DFT results

- Sc5ZrAs6 (space group C2/m): r2SCAN meta-GGA interband ε_2 at 0.5 eV 2.3, interband ε_2 at 0.75 eV 5.2, interband ε_2 at 1 eV 8.9, interband ε_2 at 1.25 eV 9.8, interband ε_2 at 1.5 eV 10, interband ε_2 at 2 eV 13
- SrCu9Ga4 (space group I4/mcm): r2SCAN meta-GGA interband ε_2 at 0.5 eV 142, interband ε_2 at 0.75 eV 66, interband ε_2 at 1 eV 39, interband ε_2 at 1.25 eV 22, interband ε_2 at 1.5 eV 12, interband ε_2 at 2 eV 14
- CsCl-type TmAu (space group Pm-3m): r2SCAN meta-GGA interband ε_2 at 0.5 eV 40, interband ε_2 at 0.75 eV 43, interband ε_2 at 1 eV 40, interband ε_2 at 1.25 eV 16, interband ε_2 at 1.5 eV 7.5, interband ε_2 at 2 eV 4.6
- monoclinic molybdenum diphosphide (space group C2/m): r2SCAN meta-GGA interband ε_2 at 0.5 eV 12, interband ε_2 at 0.75 eV 16, interband ε_2 at 1 eV 19, interband ε_2 at 1.25 eV 14, interband ε_2 at 1.5 eV 11, interband ε_2 at 2 eV 15
- tetragonal LaAuTe (space group P4/nmm): r²SCAN+rVV10 interband ε_2 at 3 eV 9.2, interband ε_2 at 5 eV 10
- PrB4 (space group P4/mbm): r2SCAN meta-GGA interband ε_2 at 0.5 eV 56, interband ε_2 at 0.75 eV 49, interband ε_2 at 1 eV 31, interband ε_2 at 1.25 eV 16, interband ε_2 at 1.5 eV 9.8, interband ε_2 at 2 eV 7.8
- tetragonal Ca2Pt3GaAl4 (space group P-4m2): r2SCAN meta-GGA interband ε_2 at 0.5 eV 56, interband ε_2 at 0.75 eV 43, interband ε_2 at 1 eV 40, interband ε_2 at 1.25 eV 30, interband ε_2 at 1.5 eV 23, interband ε_2 at 2 eV 17
- orthorhombic LaRuSn (space group Pnma): r2SCAN meta-GGA interband ε_2 at 3 eV 14, interband ε_2 at 5 eV 9.6
- orthorhombic Ta4VRu3 (space group Pmmm): r2SCAN meta-GGA interband ε_2 at 3 eV 22, interband ε_2 at 5 eV 15
- monoclinic CoNiSn6 (space group C2/m): r2SCAN meta-GGA interband ε_2 at 3 eV 20, interband ε_2 at 5 eV 5.9
- hexagonal CaRh2In9 (space group P6/mmm): r2SCAN meta-GGA interband ε_2 at 3 eV 14, interband ε_2 at 5 eV 5.2
- tetragonal Co4PdPt4 (space group I4/mmm): r2SCAN meta-GGA interband ε_2 at 0.5 eV 128, interband ε_2 at 0.75 eV 92, interband ε_2 at 1 eV 64, interband ε_2 at 1.25 eV 52, interband ε_2 at 1.5 eV 36, interband ε_2 at 2 eV 25
- tetragonal LaGa2Al6 (space group P4/mmm): r2SCAN meta-GGA interband ε_2 at 3 eV 16, interband ε_2 at 5 eV 3.7
- YThPd2 (space group Amm2): r2SCAN meta-GGA interband ε_2 at 0.5 eV 79, interband ε_2 at 0.75 eV 46, interband ε_2 at 1 eV 26, interband ε_2 at 1.25 eV 19, interband ε_2 at 1.5 eV 17, interband ε_2 at 2 eV 15
- tetragonal LaCu2GaAl (space group P4/nmm): r2SCAN meta-GGA interband ε_2 at 0.5 eV 67, interband ε_2 at 0.75 eV 42, interband ε_2 at 1 eV 33, interband ε_2 at 1.25 eV 24, interband ε_2 at 1.5 eV 17, interband ε_2 at 2 eV 13
- Ba5Si4 (space group C2/m): r2SCAN meta-GGA interband ε_2 at 3 eV 11, interband ε_2 at 5 eV 6.2
- orthorhombic Hf4Ru3Pd (space group Pmmm): r2SCAN meta-GGA interband ε_2 at 0.5 eV 46, interband ε_2 at 0.75 eV 40, interband ε_2 at 1 eV 26, interband ε_2 at 1.25 eV 22, interband ε_2 at 1.5 eV 21, interband ε_2 at 2 eV 15
- Ca2Cu4GeSi3 (space group P-4m2): r2SCAN meta-GGA interband ε_2 at 3 eV 11, interband ε_2 at 5 eV 8.2
- SrMn2Pt3 (space group P6/mmm): r2SCAN meta-GGA interband ε_2 at 0.5 eV 62, interband ε_2 at 0.75 eV 48, interband ε_2 at 1 eV 47, interband ε_2 at 1.25 eV 21, interband ε_2 at 1.5 eV 16, interband ε_2 at 2 eV 21
- orthorhombic ordered RhGe0.5Si0.5 (space group Pmn21): r2SCAN meta-GGA interband ε_2 at 3 eV 17, interband ε_2 at 5 eV 12
- Rh2IrInB (space group P4/mmm): r2SCAN meta-GGA interband ε_2 at 0.5 eV 17, interband ε_2 at 0.75 eV 16, interband ε_2 at 1 eV 18, interband ε_2 at 1.25 eV 20, interband ε_2 at 1.5 eV 32, interband ε_2 at 2 eV 34
- orthorhombic BaLaZn10 (space group Pmmm): r2SCAN meta-GGA interband ε_2 at 3 eV 12, interband ε_2 at 5 eV 4.9
- orthorhombic NiCu3Au4 (space group Pmmm): r2SCAN meta-GGA interband ε_2 at 0.5 eV 58, interband ε_2 at 0.75 eV 29, interband ε_2 at 1 eV 27, interband ε_2 at 1.25 eV 24, interband ε_2 at 1.5 eV 19, interband ε_2 at 2 eV 12
- tetragonal Co2RuInC (space group P4/mmm): r2SCAN meta-GGA interband ε_2 at 0.5 eV 20, interband ε_2 at 0.75 eV 17, interband ε_2 at 1 eV 23, interband ε_2 at 1.25 eV 32, interband ε_2 at 1.5 eV 35, interband ε_2 at 2 eV 22